| compound | space group | case | theory | result |
|---|---|---|---|---|
| In4Ga4N7As | Pm | - | PET-OMAD-S (machine-learned potential) | modulus of rigidity (Hill average) 53.67 GPa; E$_{VRH}$ 141.0 GPa; Poisson's ratio (Hill) 0.314; theoretical Vickers hardness (H$_v$, empirical model) 8.104 GPa |
| Ni5AsTe2 | - | P substituting for As in a sheet, 1 in 4 | hybrid DFT (HSE06) | theoretical energy separation between the highest filled and lowest empty states 0.000 eV |
| trigonal GdAl$_2$Si$_2$ (11$\bar{2}$0) surface | P$\bar{3}$m1 | 4.2 Å thick film | DFT-PBEsol | electronic DOS in a window of about ±0.2 eV centered on the Fermi energy 0.511 states/eV per atom; spin polarization around the Fermi energy -16.97 %; maximum spin magnetic moment on a single atom 6.961 μ_B |
| rhombohedral MgY$_3$O | R$\bar{3}$m | Pb$_{\mathrm{Mg}}$ center, 1-in-7 replacement | DFT-PBEsol | electronic DOS in a window of about ±0.4 eV centered on the Fermi energy 0.634 states/eV per atom |